formula & case & method & remark & indium-115 quadrupolar coupling C_Q [MHz] \\
\hline
melt-quenched amorphous InGaZnO$_4$ (quench rate 3 K/ps) & In atom (bonded to 6 O; 3.96 Å from the defect) at interstitial H (charge -1; as H on metal; nearest metals Ga at 1.6 Å, Zn at 1.8 Å, Zn at 2.5 Å, Ga at 2.6 Å and Zn at 2.7 Å) & HSE06 on r2SCAN geometries & such values missed their lab check, which had only other elements; a learned potential made the glass; usually not the lowest form at this charge & -467 \\